DFT results

unsupported (001) nanosheet comprising 6 cationic layers of orthorhombic Pca21-Hf0.5Zr0.5O2, polar axis c, Hf and Zr in alternate planes, with 2 × (O replaced by NH) on each face per 26 Å² cell, faces named by its polarization as cut; r2SCAN+rVV10 (remark: not checked against measurements; the film left that phase as it relaxed, and what it became depends on the search); effective CN in cation plane 1, counted from the surface toward which the polarization points: 5.0; effective CN in cation plane 2, counted from the surface toward which the polarization points: 6.6; effective CN in cation plane 3, counted from the surface toward which the polarization points: 6.7; effective CN in cation plane 4, counted from the surface toward which the polarization points: 6.7; effective CN in cation plane 5, counted from the surface toward which the polarization points: 6.6; effective CN in cation plane 6, counted from the surface toward which the polarization points: 5.0
polar o-HfO2 (011) (bulk Pmn2_1, free-standing slab, 5 cation layers), indexed on a 3.4 × 5.1 × 3.8 Å cell, in-plane lattice relaxed, with areas as cut, bare, faces named by its polarization as cut; r2SCAN+rVV10 (remark: not checked against measurements; the film left that phase as it relaxed, and what it became depends on the search); effective CN in cation plane 1, counted from the surface toward which the polarization points: 5.9; effective CN in cation plane 2, counted from the surface toward which the polarization points: 6.8; effective CN in cation plane 3, counted from the surface toward which the polarization points: 6.8; effective CN in cation plane 4, counted from the surface toward which the polarization points: 6.8; effective CN in cation plane 5, counted from the surface toward which the polarization points: 5.9
a free-standing (010) film of 5 cation layers cut from antipolar orthorhombic (Pbca) ZrO2, indexed on a 10.1 × 5.3 × 5.1 Å cell, bare; r2SCAN+rVV10 (remark: not checked against measurements); effective coordination number (ECN) in cation layer 1 from the surface, top and bottom averaged: 5.2; effective coordination number (ECN) in cation layer 2 from the surface, top and bottom averaged: 6.7; effective coordination number (ECN) in cation layer 3 from the surface, top and bottom averaged: 6.9
free-standing α-Al2O3(10-10) slab (corundum, R-3c) with 12 cation layers, indexed with a = 4.8 Å, b = 4.8 Å, c = 13.0 Å, coverage of 2 H2O per 62 Å² on each surface; r2SCAN+rVV10 (remark: not checked against measurements); effective coordination number (ECN) in cation layer 1 from the surface, top and bottom averaged: 4.6; effective coordination number (ECN) in cation layer 2 from the surface, top and bottom averaged: 5.5; effective coordination number (ECN) in cation layer 3 from the surface, top and bottom averaged: 5.6; effective coordination number (ECN) in cation layer 4 from the surface, top and bottom averaged: 5.8; effective coordination number (ECN) in cation layer 5 from the surface, top and bottom averaged: 5.8; effective coordination number (ECN) in cation layer 6 from the surface, top and bottom averaged: 5.8
a free-standing (010) film of 6 cation layers cut from brookite (Pbca) TiO2, indexed on a 9.2 × 5.4 × 5.1 Å cell, bare; r2SCAN+rVV10 (remark: not checked against measurements); effective coordination number (ECN) in cation layer 1 from the surface, top and bottom averaged: 4.5; effective coordination number (ECN) in cation layer 2 from the surface, top and bottom averaged: 5.5; effective coordination number (ECN) in cation layer 3 from the surface, top and bottom averaged: 5.7